First-principles data

NH2 adsorbed on Mo(110), with half a layer of O in threefold hollows (2×1), coverage 0.89 per nm², intact; vdW-DF2; shortest bond from adsorbate N to surface Mo: 2.22 angstrom